r2SCAN+rVV10 predicts that a neutral In atom on Si's site in Br-covered Si(001)-2×1 (2.36 nm² cell) (remark: this method missed its lab check) has an E(top layer) − E(layer 9) of -0.72 eV, an E(layer 2) − E(layer 9) of -0.18 eV, an E_seg(9→3), inter-row site, negative = favourable of -0.31 eV, a segregation energy from the ninth to the third atomic layer (under a dimer row), negative if favourable of 0.07 eV, a segregation energy from the ninth to the fourth atomic layer (between the dimer rows), negative if favourable of -0.25 eV and an energy change on moving the atom from the ninth to the fourth layer, beneath a dimer row of 0.14 eV.

HSE06 on r2SCAN geometries predicts that Nb substituting for Si at the C core of the Lomer edge dislocation in SiC [F-43m] (Burgers vector 1/2⟨110⟩, line along ⟨110⟩, glide plane (001), core structure: 5/7 ring, one defect per 12.3 Å of line) (remark: not checked against measurements; the crystal between the cell's cores is strongly sheared) has a thermodynamically stable defect charge state at the core, midgap Fermi level of 1 e, a stable q (bulk site, EF − EV = Eg/2) of 1 e and a +1/0 charge-state transition energy at the dislocation core, referenced to the bulk valence band edge of 1.45 eV.

r²SCAN gives cerium-doped c-SrTiO3 (Pm-3m) (Ce on 6.25% of Sr sites, 1.0×10²¹ Ce atoms per cm³) (periodic neutral impurities, r2SCAN lattice of the undoped host, spin-orbit coupling neglected) (remark: the same calculation in HSE06 missed its lab check; forms that distort the whole host were lower) a calculated Δ(EC − EV) on doping for the host-like band edges of 0.121 eV.

r2SCAN+rVV10 on rev-vdW-DF2 geometries gives an ordered monolayer of the amine C10H6F17N (R-NH2 → RNH2*, R = 1H,1H,2H,2H-perfluorodecyl) on uncoated beta-Ga2O3(010) (1.46 × 10¹⁴ molecules/cm², 1 per cell) (remark: not checked against measurements; the uncoated surface has a lower, rebuilt form) an energy change per molecule on reaction of the gas with the uncoated surface (negative if energy is released) of -2.94 eV.

binary-encounter-Bethe (BEB) theory on G0W0 levels//ωB97X-D3(BJ) predicts that gaseous ZnHBr (name: bromohydridozinc) (remark: not checked against measurements) has a total ionization cross section at an incident electron energy of 12 eV of 0.373 Å², a total ionization cross section at an incident electron energy of 15 eV of 1.65 Å², a total ionization cross section at an incident electron energy of 20 eV of 3.46 Å², a total ionization cross section at an incident electron energy of 30 eV of 5.78 Å², a total ionization cross section at an incident electron energy of 50 eV of 7.45 Å² and a total ionization cross section at an incident electron energy of 70 eV of 7.70 Å².

r2SCAN on r2SCAN+rVV10 geometries gives intact adsorbed AsH3 on clean Ge(100)-p(2×2) surface with asymmetric dimers (coverage 0.78 × 10¹⁴ cm⁻²) (remark: at best metastable, as a reacted form is lower) a ΔE_vac relative to the adsorbate-free surface of -0.60 eV.

LAK on r2SCAN geometries gives an H atom (neighbours Ga at 1.58 Å (which has 4 O); nearest O at 2.45 and 2.55 Å) at an O vacancy with one H 2.2 Å away (charge -1; as H on metal; the missing O was bonded to 3 Ga; the metals nearest to the vacant site are Ga at 1.5 Å, Ga at 1.6 Å, Ga at 2.2 Å, In at 3.2 Å and Ga at 3.4 Å) in amorphous ternary oxide containing indium and gallium in a mole ratio of 1 to 5 (remark: such values missed their lab check, which had only other elements; a learned potential made the glass; metals trap two of the electrons, and in HSE06 such forms are almost never as stable as charge +1) a ²H C_Q of 0.069 MHz and a quadrupolar asymmetry of 0.12.

BEEF-vdW on rescaled rev-vdW-DF2 geometries predicts that outward diffusion of O at the Si-terminated Mo3Si(110) surface (the most weakly bound atom of an adsorbed layer of 4.4 O atoms/nm² (3 per cell), with the others left on the surface, from its most stable site 2.15 to 4.3 Å deep to that up to 2.15 Å deep) (remark: not checked against measurements; not the effective barrier, as the route passes a lower minimum that would trap the atom) has a transition-state energy relative to the initial state, excluding zero-point energy of 0.46 eV.